DFT results

1. lone zirconium atom on a free-standing one-layer 1T-PtSe<sub>2</sub> membrane with one missing Se atom in the top face, activated state for permeation through the membrane: r2SCAN+rVV10 out-of-plane position relative to the sheet centre plane -2.21 Å, QTAIM charge of Zr 1.71 e, shortest Zr-Se distance 2.45 Å, shortest Zr-Pt distance 2.94 Å, distortion energy of the sheet 1.78 eV
2. a-InGaZnO<sub>4</sub> at a low density of 5.24 g/cm³, Ga atom (bonded to 4 O at 1.81 to 1.87 Å) (the higher in coupling of 2 such), quenched structure 5, no defects: LAK on r2SCAN geometries (remark: such values missed their lab check; a learned potential made the glass) gallium-71 quadrupolar coupling C_Q 14.9 MHz
3. Gd-doped layered hexagonal AlN (16.7% of cation sites, layers held flat), in-plane cell vectors of the wurtzite phase's (0001) plane scaled by +2% biaxial strain, one special quasi-random Al<sub>40</sub>Gd<sub>8</sub>N<sub>48</sub> cell: r2SCAN+rVV10 (remark: not checked against measurements) a-axis length 3.292 Å, unit-cell parameter c 4.614 Å
4. Cl-terminated Si<sub>0.5</sub>Ge<sub>0.5</sub>(001)-(2×1), pseudomorphically strained to Si (−2.0%), reaction SiH4(g) + Cl* → H* + SiH3Cl(g) (exchange with a surface group; the two bonds swap partners) at a surface Si atom, cell cross-section 2.36 nm² parallel to the surface: r2SCAN+rVV10 (remark: one random arrangement of the alloy) difference in zero-point energy between the transition state and the adsorbed state 0.00 eV, zero-point vibrational energy (ZPVE) correction to the TS energy, relative to the separated reactants 0.03 eV, ΔE<sub>ZPE</sub> of adsorption, prior to reaction 0.03 eV, ΔZPE of reaction (separated reactants → separated products) 0.03 eV